First-principles data

We ran PET-OMat-S+D3(BJ) (machine-learned potential) on Sn3S2Se4 (space group P-3m1) and found that its volume is 24.6 Å³ per atom.
When a sheet of WMoSe4 (+0.8% biaxial strain in its plane) is calculated with GGA-PBE, the mean electron mass is 0.42 electron masses.
When Cu5NiSn2 (space group Amm2) is calculated with r²SCAN, the lattice constant a is 4.276 Å, the lattice constant b is 5.389 Å, the lattice constant c is 9.569 Å, the density is 9.245 g/cm³, the mean distance to the nearest neighbour is 2.577 Å and the shortest distance from Cu to its first shell of neighbours is 2.523 Å.
We ran GLLB-SC on O3-NaScO₂ (-1.5% biaxial strain parallel to (0001)) and found that its theoretical smallest direct gap is 7.816 eV.
When LiCaHSnO₄ (space group #4) is calculated with GGA-PBEsol, the energy of formation is -2.01 eV per atom.
We ran GGA-PBE on orthorhombic nickel germanide (+3.38% [100]/[010] shear strain) and found that its theoretical band gap is 0.00 eV.
When CdZnGa4O8 (space group F-43m) (+2.4% uniaxial strain along [110]) is calculated with GGA-PBE (remark: doubtful), the hole mass (harmonic mean over directions) is 2.041 m_e.
We ran PET-OMat-S (machine-learned potential) on Li₄Sr (space group #194) (-2.4% [0001] uniaxial strain) and found that its volume is 27.0 Å³ per atom.
We ran GGA-PBE on HfSiC₂ (space group #156) and found that its energy of formation is -0.11 eV per atom.
We ran GGA-PBEsol on ordered AlAs₀.₈Sb₀.₂ (space group #160) (+0.8% [0001] uniaxial strain) and found that its mean electron mass is 0.32 electron masses.
We ran PET-OMat-S (machine-learned potential) on SrZrSi2 (space group Amm2) and found that its bulk modulus is 53 GPa.
When hafnon (hafnium silicate) (+3.38% [100]/[001] shear strain) is calculated with r²SCAN, the energy relative to the unstrained cell is 4.470 meV/atom and the shear stress is 3.925 GPa.